Task: estimate the DFT (r2SCAN) result for KZnSb [P-6m2] (remark: the crystal is unstable).
Answer: energy cost of separating out antimony as the elemental solid 0.96 eV per Sb atom